Calculated properties

alpha-Al2O3, complex of F at the O position and F at the O position, charge -1, spin 1/2, about C1 symmetry, nucleus: Al with 5 O at 1.84 to 2.06 Å, 2.61 Å from the atom with the most spin by PBEsol on HSE06 geometries (remark: this charge is never the stable one; the isotropic part lacks core polarization) → ²⁷Al isotropic hyperfine coupling constant 552 MHz, ²⁷Al anisotropic hyperfine constant b (A∥ = a + 2b) 19.5 MHz
wurtzite AlN (P63mc), Y on Al's site next to a vacancy of Al, charge 0, spin 3/2, about Cs symmetry, nucleus: Al with 4 N at 1.82 to 1.89 Å, 3.19 Å from the atom with the most spin, mean of 2 alike by hybrid DFT (HSE06) (remark: the isotropic part lacks core polarization) → ²⁷Al isotropic hyperfine coupling constant -8.94 MHz, ²⁷Al anisotropic hyperfine constant b (A∥ = a + 2b) 0.38 MHz